Computed values

Crystal & Case & Method & Remark & Result \\
\hline
argon diffusion in the Ru lattice & - & RPBE & the same calculation in r2SCAN missed its lab check & total activation energy for diffusion 3.51 eV \\
O diffusion along the coincidence interface of Ir(111) with two sheets of graphene & matched at 13:16 surface cells, rotated by 13.9°, graphene strained by -0.5% and -0.5% & r2SCAN+rVV10 & the same calculation in r2SCAN missed its lab check; an idealized interface & Arrhenius activation energy for diffusion along [-101], including any point-defect formation term 0.82 eV; Arrhenius activation energy for diffusion along [1-21], including any point-defect formation term 0.82 eV; activation energy in the easiest direction minus the bulk value -2.01 eV; segregation-corrected activation energy difference, Q_gb + E_seg − Q_bulk (easiest direction) -5.71 eV \\
Ni diffusion in fcc Al along the Σ3 (112) symmetric tilt grain boundary with tilt axis [1-10] & - & PBEsol & the same calculation in r2SCAN missed its lab check; may depend on the cell's width & Arrhenius activation energy for diffusion along [11-1], including any point-defect formation term 1.43 eV; activation energy in the easiest direction minus the bulk value -0.90 eV; segregation-corrected activation energy difference, Q_gb + E_seg − Q_bulk (easiest direction) -1.54 eV \\
Mg diffusion along the coincidence interface of Cu(111) with Ti(0001) & matched at 4:3 surface cells, rotated by 30°, Ti strained by -0.6% and -0.6% & PBEsol & the same calculation in r2SCAN missed its lab check; an idealized interface & Arrhenius activation energy for diffusion along [-101], including any point-defect formation term 1.68 eV; Arrhenius activation energy for diffusion along [1-21], including any point-defect formation term 1.68 eV \\
Mg diffusion along the coincidence interface of Cu(111) with C-terminated 3C-SiC(-1-1-1) & matched at 13:9 surface cells, rotated by 13.9°, SiC strained by -1.4% and -1.4% & PBEsol & the same calculation in r2SCAN missed its lab check; an idealized interface & Arrhenius activation energy for diffusion along [-101], including any point-defect formation term 1.47 eV; Arrhenius activation energy for diffusion along [1-21], including any point-defect formation term 1.47 eV; activation energy in the easiest direction minus the bulk value -0.41 eV; segregation-corrected activation energy difference, Q_gb + E_seg − Q_bulk (easiest direction) -1.38 eV \\
Mg diffusion along the Σ11 (113)[1-10] symmetric tilt grain boundary in fcc Rh & - & RPBE & the same calculation in r2SCAN missed its lab check & Arrhenius activation energy for diffusion along [1-10], including any point-defect formation term 2.25 eV; Arrhenius activation energy for diffusion along [33-2], including any point-defect formation term 2.97 eV; activation energy in the easiest direction minus the bulk value -1.07 eV; segregation-corrected activation energy difference, Q_gb + E_seg − Q_bulk (easiest direction) -1.27 eV \\
interface diffusion of O along the Ir(111)‖3C-SiC(111) coincidence interface (Si-terminated 3C-SiC) & matched at 4:3 surface cells, rotated by 30°, SiC strained by 1.9% and 1.9% & r²SCAN & this method missed its lab check; an idealized interface & Arrhenius activation energy for diffusion along [-101], including any point-defect formation term 1.91 eV; Arrhenius activation energy for diffusion along [1-21], including any point-defect formation term 1.91 eV; activation energy in the easiest direction minus the bulk value -0.95 eV; segregation-corrected activation energy difference, Q_gb + E_seg − Q_bulk (easiest direction) -3.39 eV \\
Ag diffusion along the coincidence interface of Rh(111) with Al-terminated α-Al2O3(0001) & matched at 3:1 surface cells, rotated by 30°, Al2O3 strained by -2.2% and -2.2% & r²SCAN & this method missed its lab check; an idealized interface; the cell's two interfaces act on each other across the thin layer & Arrhenius activation energy for diffusion along [-101], including any point-defect formation term 2.04 eV; Arrhenius activation energy for diffusion along [1-21], including any point-defect formation term 2.04 eV; activation energy in the easiest direction minus the bulk value -1.41 eV; segregation-corrected activation energy difference, Q_gb + E_seg − Q_bulk (easiest direction) -1.76 eV \\